Calculated properties

r²SCAN gives Ca3NiAg in P21/m a NN Ni–Ni separation of 2.30 Å, a shortest Ca–Ni distance of 2.86 Å and a shortest Ca–Ag distance of 3.09 Å.
r²SCAN gives Ir2Zr in I4_1/amd, no. 141 a shortest Zr–Ir distance of 2.74 Å.